{"compound": "In₈Mg", "space_group": "I4/mmm, No. 139", "system": "(001) facet, t_film = 4.9 Å", "method": "hybrid DFT (HSE06)", "theoretical electronic band gap [eV]": 0.00}
{"compound": "CuRu₄Zr₅", "space_group": "P4/mmm, No. 123", "system": "(101) facet, t_film = 12.6 Å", "method": "r2SCAN+SOC", "theoretical electronic band gap [eV]": 0.00}
{"compound": "Ag₂O₃S", "space_group": "P2₁/c, No. 14", "experiment": "optical gap 3.31 eV (powder, UV-vis diffuse reflectance)", "method": "rVV10", "theoretical electronic band gap [eV]": 2.38}
{"compound": "Co₂SnU₂", "space_group": "P4/mbm, No. 127", "method": "rVV10", "theoretical electronic band gap [eV]": 0.00}
{"compound": "HfO₅W", "space_group": "Pm, No. 6", "method": "PBE0", "theoretical electronic band gap [eV]": 3.49}
{"compound": "InPt₂Ti₂", "system": "slab model of the (100) surface, film thickness ~7 Å, plane indexed on the ordered lattice, Au replacing the outermost Pt atoms", "method": "hybrid DFT (HSE06)", "theoretical electronic band gap [eV]": 0.00}
{"compound": "Au₆Ca₂Sb", "space_group": "P-3m1, No. 164", "system": "(10-10) facet, t_film = 5.5 Å", "method": "HISS", "theoretical electronic band gap [eV]": 0.00}
{"compound": "N₂SbU₂", "space_group": "P-3m1, No. 164", "method": "DFT-PBEsol", "theoretical electronic band gap [eV]": 0.00}
{"compound": "In5SnSbAs2Te", "space_group": "P1", "method": "hybrid DFT (HSE06)", "theoretical electronic band gap [eV]": 0.18}
{"compound": "InSbSn", "space_group": "P3m1, No. 156", "system": "(11-20) facet, t_film = 8.6 Å", "method": "DFT (LDA)", "theoretical electronic band gap [eV]": 0.00}
{"compound": "TiZnGa", "space_group": "P-6m2", "method": "PBEsol+DMFT", "theoretical electronic band gap [eV]": 0.00}
{"compound": "CuHf₂Pd", "space_group": "P4/mmm, No. 123", "method": "PBEsol+DMFT", "theoretical electronic band gap [eV]": 0.00}
{"compound": "Ag₃Al₂Cu₂", "space_group": "R3m, No. 160", "system": "(11-20) facet, t_film = 5.6 Å", "method": "DFT-PBEsol", "theoretical electronic band gap [eV]": 0.00}
{"compound": "AgS₄ScTi", "space_group": "Imma, No. 74", "method": "B1WC", "theoretical electronic band gap [eV]": 0.70}
{"compound": "AuInSc", "space_group": "P-6m2, No. 187", "system": "(11-20) facet, t_film = 7.0 Å", "method": "hybrid DFT (HSE06)", "theoretical electronic band gap [eV]": 0.00}
{"compound": "Hf4C2AsTe", "space_group": "P-6m2", "system": "(11-20) surface, 8.6 Å film", "method": "hybrid DFT (HSE06)", "theoretical electronic band gap [eV]": 0.00}
{"compound": "SnW₃", "space_group": "Pm-3n, No. 223", "method": "hybrid DFT (HSE06)", "theoretical electronic band gap [eV]": 0.00}
{"compound": "BrCl₃Cs₂I₂Sn", "space_group": "Fmm2, No. 42", "method": "hybrid DFT (HSE06)", "theoretical electronic band gap [eV]": 2.35}
{"compound": "Cd₂P₃PbSbSn", "space_group": "P1, No. 1", "method": "DFT (r2SCAN)", "remark": "doubtful: the gap is so narrow that the bands may be crossed or inverted", "theoretical electronic band gap [eV]": 0.04}
{"compound": "BGaNi₃", "space_group": "R-3m, No. 166", "method": "hybrid DFT (HSE06)", "theoretical electronic band gap [eV]": 0.00}
{"compound": "Cl₄Pa", "space_group": "I4₁/amd, No. 141", "method": "mTASK", "theoretical electronic band gap [eV]": 0.36}
{"compound": "CoGeMn", "space_group": "Pnma, No. 62", "system": "(001) facet, t_film = 3.5 Å", "method": "hybrid DFT (HSE06)", "theoretical electronic band gap [eV]": 0.00}
{"compound": "Co2GaGe2", "space_group": "P-3m1", "method": "hybrid DFT (HSE06)", "theoretical electronic band gap [eV]": 0.00}
{"compound": "Fe₃RuTi₄", "space_group": "P4/mmm, No. 123", "system": "(110) facet, t_film = 8.4 Å", "method": "hybrid DFT (HSE06)", "theoretical electronic band gap [eV]": 0.00}
{"compound": "Ru6Pt", "space_group": "R-3m", "system": "(0001) surface, 15.4 Å film", "method": "hybrid DFT (HSE06)", "theoretical electronic band gap [eV]": 0.00}
{"compound": "AgInSr", "space_group": "P-62m, No. 189", "system": "(10-10) facet, t_film = 13.5 Å", "method": "HISS", "theoretical electronic band gap [eV]": 0.00}
{"compound": "Hg₂S₄Si", "space_group": "I-42m, No. 121", "method": "DFT (LDA)", "theoretical electronic band gap [eV]": 0.96}
{"compound": "Fe₂Pt₃V", "space_group": "P4/mmm, No. 123", "method": "DFT-PBEsol", "theoretical electronic band gap [eV]": 0.00}
{"compound": "AgP₂ScSe₆", "space_group": "P-31c, No. 163", "method": "HSE06+D3", "theoretical electronic band gap [eV]": 2.59}
{"compound": "Cs3TaPo4", "space_group": "I-43m", "method": "MS0", "theoretical electronic band gap [eV]": 1.46}
{"compound": "PdPt₂Te₆", "space_group": "P-31m, No. 162", "method": "HSE12s", "theoretical electronic band gap [eV]": 0.00}
{"compound": "Ir₂Si₂U", "space_group": "P4/nmm, No. 129", "experiment": "band gap 0 eV (CaBe2Ge2 type, a metal, no gap)", "method": "hybrid DFT (HSE06)", "remark": "not the ground state", "theoretical electronic band gap [eV]": 0.00}